DFT results

Co5Al [P4/mmm] | HISS | DOS within ~0.2 eV of E_F: 0.309 states/eV per atom | spin polarization P close to the Fermi level: -34.74 % | largest local magnetic moment (spin contribution): 2.036 μB
ScCu3P2 [P-3m1, No. 164] | r2SCAN-L | DOS within ~0.2 eV of E_F: 0.086 states/eV per atom
TiZnIn2 [P4/mmm, No. 123] | LDA (VWN) | DOS within ~0.2 eV of E_F: 0.339 states/eV per atom | mean magnitude of the group velocity on the Fermi surface: 5.767 10⁵ m/s
CaCrRh2 [P4/mmm, No. 123] | WC | DOS within ~0.2 eV of E_F: 0.793 states/eV per atom | mean magnitude of the group velocity on the Fermi surface: 3.153 10⁵ m/s | spin polarization P close to the Fermi level: 35.79 % | largest local magnetic moment (spin contribution): 1.814 μB
Ru3Ga [Pm-3m, No. 221] | revTPSS | DOS within ~0.2 eV of E_F: 1.464 states/eV per atom | mean magnitude of the group velocity on the Fermi surface: 2.764 10⁵ m/s
V3Al [P4/mmm, No. 123] | PBEsol | DOS within ~0.2 eV of E_F: 0.728 states/eV per atom | mean magnitude of the group velocity on the Fermi surface: 2.830 10⁵ m/s | G_Hill: 77.40 GPa | Young's modulus (Voigt–Reuss–Hill average): 201.2 GPa | single-crystal elastic constant C11: 280.4 GPa | single-crystal elastic constant C12: 115.9 GPa
ScWMo4 [C2/m, No. 12] | PBEsol | DOS within ~0.2 eV of E_F: 0.648 states/eV per atom
Hf3Mo2C2N3 [R3m, No. 160] | HSE06 | DOS within ~0.2 eV of E_F: 0.302 states/eV per atom
ScMn2 [Fd-3m, No. 227] | PBEsol (remark: doubtful) | DOS within ~0.2 eV of E_F: 1.276 states/eV per atom | largest local magnetic moment (spin contribution): 0.172 μB
RhPtAl2 [Fm-3m, No. 225] | rSCAN | DOS within ~0.2 eV of E_F: 0.615 states/eV per atom | mean magnitude of the group velocity on the Fermi surface: 5.154 10⁵ m/s
AgSnAs [C2, No. 5] | LDA | DOS within ~0.2 eV of E_F: 0.190 states/eV per atom
Ta3NiGe2Si2 [Pmm2] | r2SCAN-L | DOS within ~0.2 eV of E_F: 0.378 states/eV per atom